Calculated properties

With ωB97M-V//ωB97X-D3(BJ), we obtain for the gas-phase fragmentation [Ta(GeH3)Cl4]⁺ (rearranged structure) → [Ta(GeH3)Cl3]⁺ + Cl (remark: not checked against measurements) a dissociation energy at 0 K of 2.98 eV.
Calculations on the gas-phase dissociation Cr(acac)3⁻ → Cr(acac)2 + acac⁻ (acac: acetylacetonato) with ωB97M-V//ωB97X-D3(BJ) (remark: not checked against measurements; a ground state's spin is unsure) yield a dissociation energy at 0 K of 0.95 eV.
Calculations on the gas-phase dissociation CH2SH⁻ → CH2⁻ + SH (parent molecule: sulfanylmethyl radical) with ωB97M-V//ωB97X-D3(BJ) (remark: not checked against measurements) yield a dissociation energy at 0 K of 3.76 eV.
Calculations on the gas-phase dissociation ZnMe(O2CH)⁻ → Zn(O2CH) + CH3⁻ with ωB97M-V//ωB97X-D3(BJ) (remark: not checked against measurements) yield a dissociation energy at 0 K of 3.18 eV.
Calculations on the gas-phase dissociation MoCpMe⁻ → MoMe⁻ + Cp with ωB97M-V//ωB97X-D3(BJ) (remark: not checked against measurements) yield a dissociation energy at 0 K of 3.27 eV.
With ωB97M-V//ωB97X-D3(BJ), we obtain for the fragmentation pathway [GaF2Br]⁺ → GaFBr + [F]⁺ (gas phase) (remark: not checked against measurements) a dissociation energy at 0 K of 11.20 eV.
Calculations on the gas-phase dissociation MoF(NH2)⁺ → Mo(NH2) + F⁺ with ωB97M-V//ωB97X-D3(BJ) (remark: not checked against measurements; a structure keeps a stray imaginary mode) yield a dissociation energy at 0 K of 15.32 eV.
With ωB97M-V//ωB97X-D3(BJ), we obtain for the gas-phase dissociation SiF3(O2CH)⁻ → SiF2(O2CH)⁻ (rearranged) + F (remark: not checked against measurements) a dissociation energy at 0 K of 4.62 eV.
Calculations on the gas-phase dissociation SeHEt⁺ → SeH⁺ + C2H5 with ωB97M-V//ωB97X-D3(BJ) (remark: not checked against measurements) yield a dissociation energy at 0 K of 3.62 eV.
With ωB97M-V//ωB97X-D3(BJ), we obtain for the gas-phase dissociation Fe(chd)(CO)2⁺ → Fe(CO)2 + chd⁺ (chd: 1,3-cyclohexadiene) (remark: not checked against measurements) a dissociation energy at 0 K of 3.58 eV.
With ωB97M-V//ωB97X-D3(BJ), we obtain for the gas-phase dissociation Se2⁻ → Se⁻ + Se (parent molecule: diselenium) (remark: not checked against measurements) a dissociation energy at 0 K of 3.12 eV.
With ωB97M-V//ωB97X-D3(BJ), we obtain for I loss from SnH3I⁺ to give SnH3⁺ in the gas phase (remark: not checked against measurements) a dissociation energy at 0 K of 1.15 eV.
With ωB97M-V//ωB97X-D3(BJ), we obtain for the gas-phase dissociation LaCl3(AsH3)⁻ → LaCl2(AsH3)⁻ + Cl (remark: not checked against measurements; a ground state's spin is unsure) a dissociation energy at 0 K of 5.63 eV.
With ωB97M-V//ωB97X-D3(BJ), we obtain for the gas-phase dissociation Mo(EtCp)(CO)2⁻ → Mo(CO)2 + EtCp⁻ (remark: not checked against measurements; a ground state's spin is unsure) a dissociation energy at 0 K of 4.28 eV.
With ωB97M-V//ωB97X-D3(BJ), we obtain for the gas-phase dissociation MnCpF⁺ → MnF⁺ + Cp (remark: not checked against measurements) a dissociation energy at 0 K of 3.06 eV.
With ωB97M-V//ωB97X-D3(BJ), we obtain for Cl⁻ formation from gas-phase SeO2Cl2⁻ by neutral loss of SeO2Cl (remark: not checked against measurements) a dissociation energy at 0 K of 2.01 eV.